Simulation summary

Task: estimate the r2SCAN+rVV10 result for monoclinic TiZnN₂ (Cc).
Answer: calculated band gap 2.14 eV